Compound; Space group; Case; Theory; Remark; Stretching force constant between Cr and O (the nearest O) [eV/Å²]; Stretching force constant between Cr and O (the 2nd to 3rd nearest O) [eV/Å²]; Stretching force constant between Cr and O (the 4th nearest O) [eV/Å²]; Stretching force constant between Cr and O (the 5th to 6th nearest O) [eV/Å²]
beta-Ga2O3; C2/m; Cr on Ga's site, octahedral Ga site, charge +1, 2 unpaired electrons; GGA-PBEsol; "its small supercell probably lowers the symmetry; sensitive to a small gap between the defect's levels"; 8.3; 5.6; 3.7; 3.0